DFT results

Q: What does r2SCAN+D3(BJ) give for monoclinic ZnSbS3 (C2/m)?
A: The average nearest-neighbor distance at the 4-coordinate Sb site is 2.464 Å.

Q: What does r2SCAN give for monoclinic GaSb2BP4 (Pm)?
A: The average nearest-neighbor distance at the 4-coordinate Sb site is 2.815 Å.

Task: estimate the r2SCAN result for monoclinic Al3Sb2As (Cm).
Answer: average nearest-neighbor distance at the 4-coordinate Sb site 2.647 Å

Task: estimate the r2SCAN result for monoclinic AlB5Sb5As (Pm).
Answer: average nearest-neighbor distance at the 4-coordinate Sb site 2.328 Å